DFT results

Calculations on rhombohedral ordered Sn1.5Si1.5N4 (R3, no. 146) with PET-OMat-S (machine-learned potential) yield a stiffness matrix element C44 of 71.94 GPa, a Poisson's ratio (Hill) of 0.296, a calculated Vickers hardness (empirical relation) of 12.16 GPa, a polycrystalline longitudinal sound velocity of 7.279 km/s, a speed of sound (shear waves, polycrystal) of 3.914 km/s and an elastic Debye temperature θ_D of 561.2 K.

With PET-MAD-S 1.6 (machine-learned potential), we obtain for tetragonal PtAu4Ag4 (I4/mmm, no. 139) a stiffness matrix element C44 of 34.95 GPa, a Poisson's ratio (Hill) of 0.390, a polycrystalline longitudinal sound velocity of 3.207 km/s, a speed of sound (shear waves, polycrystal) of 1.363 km/s and an elastic Debye temperature θ_D of 177.2 K.

With MACE-MPA-0 (machine-learned potential), we obtain for Ta3MoW2C3 (P3m1) a stiffness matrix element C44 of 97.35 GPa, a Poisson's ratio (Hill) of 0.325, a polycrystalline longitudinal sound velocity of 5.661 km/s, a speed of sound (shear waves, polycrystal) of 2.883 km/s and an elastic Debye temperature θ_D of 407.3 K.

Calculations on tetragonal Ti3Au5 (P4/mmm, no. 123) with PET-OMat-S (machine-learned potential) yield a stiffness matrix element C44 of 61.95 GPa and a Poisson's ratio (Hill) of 0.402.

Calculations on Ga2B2N3P (R3m) with PET-OMAD-S (machine-learned potential) yield a stiffness matrix element C44 of 94.95 GPa, a Poisson's ratio (Hill) of 0.335, a calculated Vickers hardness (empirical relation) of 10.92 GPa, a polycrystalline longitudinal sound velocity of 7.775 km/s, a speed of sound (shear waves, polycrystal) of 3.875 km/s and an elastic Debye temperature θ_D of 599.0 K.

With vdW-DF2, we obtain for tetragonal Ga4GeSb2Se (I-42m, no. 121) a stiffness matrix element C44 of 26.89 GPa, a Poisson's ratio (Hill) of 0.233, a polycrystalline longitudinal sound velocity of 3.686 km/s, a speed of sound (shear waves, polycrystal) of 2.175 km/s and an elastic Debye temperature θ_D of 229.9 K.

With DFT-PBEsol, we obtain for cubic Ba2IrScO6 (Fm-3m, no. 225) a stiffness matrix element C44 of 86.49 GPa, a maximum spin magnetic moment on a single atom of 0.917 Bohr magnetons, a Poisson's ratio (Hill) of 0.260, a polycrystalline longitudinal sound velocity of 6.139 km/s, a speed of sound (shear waves, polycrystal) of 3.496 km/s and an elastic Debye temperature θ_D of 488.3 K.

With SevenNet-0 (machine-learned potential), we obtain for rhombohedral CdRhCl6 (R-3, no. 148) a stiffness matrix element C44 of 7.31 GPa, a Poisson's ratio (Hill) of 0.335, a polycrystalline longitudinal sound velocity of 3.039 km/s, a speed of sound (shear waves, polycrystal) of 1.514 km/s and an elastic Debye temperature θ_D of 175.0 K.

With DFT-r2SCAN, we obtain for trigonal Al4B2As5Sb (P3m1, no. 156) a stiffness matrix element C44 of 40.81 GPa, a Poisson's ratio (Hill) of 0.259, a calculated Vickers hardness (empirical relation) of 6.884 GPa, a polycrystalline longitudinal sound velocity of 5.804 km/s, a speed of sound (shear waves, polycrystal) of 3.312 km/s and an elastic Debye temperature θ_D of 398.2 K.

Calculations on Sc4GaC2Bi (P-6m2) with PET-OMat-S (machine-learned potential) yield a stiffness matrix element C44 of 46.56 GPa, a Poisson's ratio (Hill) of 0.227, a polycrystalline longitudinal sound velocity of 5.462 km/s, a speed of sound (shear waves, polycrystal) of 3.247 km/s and an elastic Debye temperature θ_D of 406.4 K.

Calculations on Cd5ZnSSe5 (P3m1) with Stillinger-Weber (force field) yield a stiffness matrix element C44 of 30.25 GPa, a Poisson's ratio (Hill) of 0.264, a polycrystalline longitudinal sound velocity of 4.294 km/s, a speed of sound (shear waves, polycrystal) of 2.432 km/s and an elastic Debye temperature θ_D of 271.1 K.

Calculations on trigonal TaSi4C5 (P3m1, no. 156) with PET-MAD-S 1.6 (machine-learned potential) (remark: doubtful: the cell is unstable against strain in DFT) yield a stiffness matrix element C44 of 106.9 GPa, a Poisson's ratio (Hill) of 0.220, a polycrystalline longitudinal sound velocity of 8.672 km/s, a speed of sound (shear waves, polycrystal) of 5.195 km/s and an elastic Debye temperature θ_D of 767.3 K.

Calculations on trigonal ordered Hf0.5Zr0.5Ni2 (P-3m1, no. 164) with MACE-MPA-0 (machine-learned potential) yield a stiffness matrix element C44 of 47.97 GPa, a Poisson's ratio (Hill) of 0.332, a polycrystalline longitudinal sound velocity of 4.978 km/s, a speed of sound (shear waves, polycrystal) of 2.498 km/s and an elastic Debye temperature θ_D of 347.1 K.

Calculations on rhombohedral NaScPb2O6 (R3, no. 146) with SevenNet-l3i5+D3(BJ) (machine-learned potential) yield a stiffness matrix element C44 of 48.54 GPa, a Poisson's ratio (Hill) of 0.301, a polycrystalline longitudinal sound velocity of 4.860 km/s, a speed of sound (shear waves, polycrystal) of 2.593 km/s and an elastic Debye temperature θ_D of 362.8 K.

With DFT-PBEsol, we obtain for WAs (P4/nmm) (on the lattice of WSi) (remark: doubtful: differences from other cells or methods may come from unequal k-meshes, smearings or other settings) a stiffness matrix element C44 of 146.6 GPa.

With DFT (LDA), we obtain for cubic IrAl2 (Fm-3m, no. 225) a stiffness matrix element C44 of 44.83 GPa, a Poisson's ratio (Hill) of 0.368, a polycrystalline longitudinal sound velocity of 5.023 km/s, a speed of sound (shear waves, polycrystal) of 2.292 km/s and an elastic Debye temperature θ_D of 303.1 K.